Formula & Symmetry & System & Functional & Remark & Result \\
\hline
a 6-layer stack of MoS2 in AbA CaC AbA BcB AbA BcB stacking & - & sites lettered from the bottom, anions in capitals & optB86b-vdW & not checked against measurements & in-plane lattice constant held at the single-layer value 3.161 Å; potential step ΔV (upper minus lower vacuum) -59.5 mV; out-of-plane 2D polarization (positive upward) -0.527 pC/m \\
(-111)-oriented monoclinic ZrO2 after surface hydroxylation (4.5 × 10¹⁴ OH/cm² in bridging sites) & - & F atom (bonded to S; one of 5 alike) of intact adsorbed SF6, areal coverage of 0.75 per square nanometer & r²SCAN on r²SCAN+rVV10 geometries & less sure, as electrons probably drifted into a level that the hole pulls down & q_Bader(F) with the core hole (hole charge included) 0.04 e; gain in QTAIM electron population of the adsorbate due to the core hole (exaggerates the charge transfer) 0.29 \\
amorphous In-Ga-Zn oxide (In:Ga:Zn = 2:1:2) & - & O atom (bonded to 2 In and 1 Zn at 1.93 to 2.11 Å), defect-free, quenched sample 6 & LAK on r²SCAN geometries & such values missed their lab check; a learned potential made the glass & ¹⁷O quadrupolar coupling constant C_Q 5.57 MHz \\
3C-SiC & - & hydrogen-oxygen pair (H(i)–O(C)), 3C polytype, charge +1, C2v symmetry, local vibrational mode: the 3rd highest of 3 & PBEsol at r²SCAN's lattice & may lie within the host's longitudinal optical band & ω_harm (90-site cell, 1 k-point) 986 cm⁻¹ \\
SiO2(101) (α-cristobalite, single SiOH: 4.9 nm⁻²) & - & C atom (in C10H25HfN2O; bonded to 3 H and C; one of 5 alike) of the adsorbed product of the step O-Hf(NEtMe)3* + tBuOH → O-Hf(NEtMe)2(OtBu)* + HNEtMe (earlier: Hf(NEtMe)4 binds at O-H and loses NEtMe as HNEtMe), areal coverage of 0.61 per square nanometer & r²SCAN ΔSCF on r²SCAN+rVV10 geometries & not checked against measurements; the product may have lower forms & core-level C 1s binding-energy shift (relative to C bonded to 3 H and C in gaseous tBuOH) -0.55 eV; initial-state part of the C 1s shift (relative to C bonded to 3 H and C in gaseous tBuOH) 0.26 eV \\
TiO2 (anatase, 16 f.u.) with In on 1 of the Ti sites and 1 Li in interstitial positions & - & zero-stress geometry, most favorable configuration found, SG Pmm2, directions from the ideal anatase cell, a ≤ b & DFT-LDA & not checked against measurements; functionals give different space groups; the cell is polar, so this may be a frozen ferroelectric's response; includes local shifts around the defects & polarization estimated from nominal ionic charges 1.0 μC cm⁻² \\
gaseous MoCl5(OH) & - & name: pentachloro(hydroxo)molybdenum & binary-encounter-Bethe (BEB) theory on Hartree-Fock orbitals with an ωB97M-V threshold & not checked against measurements & total cross section for ionization by electron impact at 12 eV 0.282 Å²; total cross section for ionization by electron impact at 15 eV 2.11 Å² \\
a regular La-O bond near the interface of amorphous La2O3 on amorphous HfO2 & - & 0.9 Å into the amorphous HfO2 from interface 1, total charge 0, reaction: La-O + H2 → La-H + H-O & r²SCAN+rVV10 & one path at one site in one model; the H2 is bound to the site; not checked against measurements & initial-state energy, E_IS, with the lone neutral site and H2 in the gas phase as the energy zero 1.08 eV; TS energy referenced to the separated reactants, neutral site and gas-phase H2 1.53 eV; final-state energy relative to the isolated neutral site and gas-phase H2 1.23 eV \\
inward diffusion of O at the Si-terminated ZrSi2(021) surface & - & axes c < a < b, the most weakly bound atom of an adsorbed layer of 9.8 O atoms/nm² (6 per cell), with the others left on the surface, from its most stable site on the surface to that up to 2.58 Å deep & RPBE + harmonic transition-state theory on rescaled rev-vdW-DF2 geometries and vibrations & not checked against measurements; magnetic, but relaxed without spin & lg(k/s⁻¹) at 200 °C 3.1; lg(k/s⁻¹) at 300 °C 4.9; lg(k/s⁻¹) at 400 °C 6.1 \\
HCl-assisted oxidation by H2O2 in water of the Ge-Si bond in a GeH(SiH3)2-SiH3 cluster representing SiGe & - & concerted oxidation pathway, 3 extra explicit waters, 1 mol L⁻¹ pre-associated etchant & LC-ωPBE-D3(BJ)/SMD//B3LYP-D4 & this method missed its lab check; the change with temperature is unreliable; ωB97M-V's barriers for Ge and SiGe are far above those from measured etch rates & log10 of the pseudo-first-order Eyring rate constant per bond in s⁻¹ at 80 °C and 1 mol/L preassociated etchant -12.2 \\
NbSi2 & P6222 & C40 structure, in tension along [10-10], other stresses relaxed & RPBE & - & true tensile stress at 1% strain 3.01 GPa; true tensile stress at 2.5% strain 7.09 GPa; true tensile stress at 5% strain 12.8 GPa; true tensile stress at 7.5% strain 17.2 GPa; true tensile stress at 10% strain 20.4 GPa; true tensile stress at 12.5% strain 22.5 GPa \\
m-phase ZrO2(010) film between TiN(001) contacts with 5.5 added oxygen atoms per square nanometer & - & N atom (bonded to 4 Ti at 1.99 to 2.19 Å; 3.6 Å from the defect's centre; in the electrode's outer plane) at interstitial O (2.5 Å into the monoclinic ZrO2(010) from the electrode's outer plane) in a stack & LAK ΔSCF on r²SCAN geometries & atoms' shifts narrowly missed their lab check; one small model of the interface; includes a wider rearrangement of the stack; atoms move off their sites & N 1s core-electron binding energy (CEBE) from the Fermi level, with one-line calibration to experiment 396.07 eV; N 1s XPS chemical shift from the mean line of the electrode interior in the defect-free stack -1.05 eV \\
β-Si3N4(0001) covered with NH2 (6.0 nm⁻²) and NH (6.0 nm⁻²) & - & band of the rock of NH2 bonded to Si (3 modes per cell) at the reacting site before the step N-H* + Si(nPr)(OMe)3 → N-Si(nPr)(OMe)2* + MeOH, cell covering 1.5 square nanometres & rev-vdW-DF2 & not checked against measurements & IR band intensity per simulation cell (electric field along the surface normal) 3.6 km/mol \\
hydroxylated α-Al2O3(0001), with 15.3 bridging OH per nm² & - & band of the O-H stretch of hydrogen-bonded OH bonded to two Al (one mode per cell) at the reacting site before the step O-H* + Si(nPr)Cl3 → O-Si(nPr)Cl2* + HCl, 1.4 nm² cell & DFT (PBEsol) & such values missed their lab check in r2SCAN+rVV10 & harmonic frequency 3403 cm⁻¹ \\
InGaZnO4 & P2/m, no. 10 & tungsten-lithium pair (WIn–LiZn), Ga and Zn ordered in rows, charge 0, spin 1, on the In site with 6 O at a mean 2.19 Å, about C1 symmetry, nucleus: Zn with 4 O at 1.96 to 2.03 Å, 3.55 Å from the atom with the most spin & DD-PBE0 on HSE06 geometries & sensitive to the k-mesh & zinc-67 nuclear quadrupole coupling constant (NQCC) 7.15 MHz; spin density integrated over the atom's Voronoi cell 0.002 electrons \\
the reaction RuF5* → RuF4* + F* on Ru(0001) precovered with 11.8 F per nm² & - & 1.02 nm² cell & r²SCAN+rVV10//rev-vdW-DF2 & the same calculation in rev-vdW-DF2 missed its lab check on clean surfaces' barriers; the barrier may be too high, as the path starts above the reactants' lowest state & apparent activation barrier, referenced to the gas-phase reactant -0.06 eV; transition-state destabilisation relative to the clean surface, both energies referenced to the gas (positive = less stable) 4.46 eV \\
reaction 4 Zn(C2H5)2(g) + WOF4(g) → W(s) + 4 Zn(C2H5)F(g) + 7/2 C2H4(g) + CO(g) + 3 H2(g) & - & - & CCSD(T) with measured sublimation enthalpies & - & ΔH_r at 298 K 3.87 eV \\
N(Si)2 dangling-bond defect near the Si(001)/Si2N2O interface & - & 0.9 Å into the amorphous Si2N2O from interface 1, total charge +1, reaction: N-H → bare N + H in a nearby bond & DFT (r2SCAN) & one path at one site in one model; only H's modes are counted, with one too many at the saddle; not checked against measurements & forward-barrier shift from zero-point motion with hydrogen -0.155 eV; ΔE_ZPE‡ (forward, D) -0.109 eV; ZPE correction to the reverse activation energy (H) -0.055 eV; ZPE correction to the reverse activation energy (D) -0.039 eV; ZPE correction to the reaction energy (H) -0.099 eV; reaction ZPE change, products minus reactants, with D -0.070 eV \\
AlAs & F-43m, no. 216 & Cu_i at the 90° As-core Shockley partial, Burgers vector 1/6⟨112⟩, line along ⟨110⟩, glide plane (111), core structure: glide set, with the double-period reconstruction, one defect per 16.1 Å of line & DFT (r2SCAN) & this method missed its lab check in Si; includes the potential of a charged line, which depends on the cell & binding energy to the dislocation (positive = attractive) at a Fermi level 0.78 eV above the VBM 0.67 eV; binding energy to the dislocation (positive = attractive) at a Fermi level 1.18 eV above the VBM 2.11 eV \\
I atom on Si-terminated IrSi(011) with axes b < a < c and a CH2CHCH2 precoverage of 2.5 nm⁻² & - & 1.57 nm² of surface per periodic cell & rev-vdW-DF2 & - & shortest I-Ir distance (adsorbate I, surface Ir) 2.76 Å; shortest I-Si distance (adsorbate I, surface Si) 3.12 Å \\
P-3m1 hexagonal La2O3 (11-20) film, free-standing, 7 cation layers & - & clean slab, indexed to a 3.9 × 3.9 × 6.1 Å bulk cell & HSE06 on r²SCAN+rVV10 geometries & not checked against measurements; the k-mesh can miss a band edge & bulk-referenced electron affinity (average of the two surfaces) -0.41 eV \\
the reaction N2H4* → NH2NH* + H* on Ir(111) precovered with 2.5 Me-amd per nm² & - & 1.61 nm² cell, Me-amd: N,N'-dimethylacetamidinate & optB88-vdW//rev-vdW-DF2 & the same calculation in rev-vdW-DF2 missed its lab check on clean surfaces' barriers; the clean surface's cell may differ in width & transition-state destabilisation relative to the clean surface, both energies referenced to the gas (positive = less stable) 0.43 eV \\
4H-SiC (P63mc) at a substitutional Pb doping level of 7.6×10²⁰/cm³ (1.56% of C lattice sites) & - & neutral dopant in a periodic supercell, hexagonal site with 4 Si neighbors, undoped r2SCAN lattice parameters, 3m site symmetry, without SOC & HSE06 on r²SCAN geometries & not checked against measurements; another form is close in energy, and other methods may prefer it & calculated mean energy of the lowest Pb p level in the gap (above the valence band edge) 0.84 eV; calculated bottom of the lowest Pb p level in the gap (above the valence band edge) 0.80 eV; calculated top of the lowest Pb p level in the gap (above the valence band edge) 0.88 eV; filling of the lowest Pb p level in the gap 100 %; share on Pb of the lowest Pb p level in the gap 33 % \\
amorphous Zr2Al2O7 & - & reaction Al-O + H2 → Al-H + H-O of one molecule with one Al-O bond, at one 2.08 Å bond picked as typical, with the attacked Al bonded to 5 O, and the leaving O to 2 Al and 2 Zr at angles of 91°, 94° and 109° to the bond & r²SCAN on r²SCAN+rVV10 geometries & not checked against measurements; a learned potential made the glass; the search is unsure in glasses with a metal & relative energy ΔE of the reactant complex (free gas + empty glass = 0) 1.10 eV \\
VN & P-6m2, no. 187 & vacancy-mediated migration of niobium, replacing vanadium, with a vanadium-site vacancy as its partner & DFT (r2SCAN) & this method missed its lab check & activation energy of diffusion at a fixed vacancy concentration 2.26 eV \\
HfZrO4 & Pc, no. 7 & tungsten-lanthanum pair (WHf–LaZr), polar orthorhombic phase, Hf and Zr in alternate (001) planes, charge -2, spin 3/2, about C1 symmetry, nucleus: La with 8 O at 2.21 to 2.83 Å, part of the defect, 3.65 Å from the atom with the most spin & hybrid DFT (HSE06) & hardly checked against measurements for such a metal; the isotropic part lacks core polarization & ¹³⁹La isotropic hyperfine coupling constant -0.35 MHz; lanthanum-139 axial hyperfine parameter b (with A∥ = a + 2b) -0.24 MHz \\
hafnon (HfSiO4) & - & tin atom occupying a hafnium lattice site (SnHf), charge +1, spin 1/2, about C1 symmetry, nucleus: O with 1 Si at 1.66 Å and 1 Hf at 2.12 Å, with the most spin & DD-PBE0 on HSE06 geometries & - & isotropic ¹⁷O hyperfine constant A_iso -58.0 MHz; anisotropic ¹⁷O hyperfine coupling constant b (A∥ = a + 2b) -96.3 MHz; C_Q(¹⁷O) -10.3 MHz; spin density integrated over the atom's Voronoi cell 0.603 electrons \\
the reaction Mo(CH2CHCH2)Cp(CO)2* + O* → Mo(CH2CHCH2)(CO)2* + cyclo[CH(O)CHCHCHCH]* on Mo(110) precovered with 9.1 O per nm² & - & 1.75 nm² cell & rev-vdW-DF2 & this method missed its lab check on clean surfaces' barriers; the layer rearranges into a higher form than its reference, and a lower one may exist; the barrier may be too low, as DFT didn't follow the whole path; only an estimate, as no saddle converged & barrier height from the separately adsorbed reactants 3.63 eV \\
monoclinic HfO2(-111), hydroxylated with 2.3 nm⁻² terminal OH, 2.3 nm⁻² bridging OH and 2.3 nm⁻² H2O & - & reaction O-H* + InMe3 → O-InMe2* + CH4 (first ligand exchange), cell cross-section 1.31 nm² parallel to the surface & rev-vdW-DF2//r²SCAN+rVV10 & not checked against measurements & energy of reaction between isolated reactants and isolated products -1.97 eV; pre-desorption reaction energy, from separated reactants to adsorbed products -2.13 eV; energy cost of desorbing the gaseous product from the surface 0.16 eV \\
diamond cubic Si & Fd-3m, no. 227 & nitrogen-carbon pair (NSi–CSi), net magnetization 1 μB (q = 0), 0 μB (q = -1) & HISS & - & generalised configuration coordinate offset ΔQ between the 0 and -1 charge states 0.94 amu^½ Å; ΔR_max between charge states 0 and -1 0.07 Å \\
BP (F-43m) with Te on 6.25% of the P sites (2.7×10²¹ cm⁻³) & - & periodic array of neutral dopants, at the undoped r2SCAN lattice, no spin-orbit coupling & DFT (r2SCAN) & the same calculation in HSE06 missed its lab check & m*_e,opt of the undoped host in the RBA at matched carrier density 0.443 m0; unscreened free-carrier plasma energy from rigid filling of the undoped host's conduction bands to the same electron concentration 2.89 eV \\
HfN & Fm-3m & free-standing 0.68 nm thick (100) film, 3 atomic layers, 300 K, current along [001] & PBEsol + non-self-consistent spin-orbit coupling on rescaled r²SCAN geometries & not checked against measurements & width-normalised Sharvin conductance G_Sh/W 7.17 G₀/nm; area-specific ballistic conductance G_bal/A 0.826 ×10¹⁵ S/m²; ballistic G/A as a fraction of the bulk value 0.787; CRTA conductivity divided by the bulk value at identical τ 0.662 \\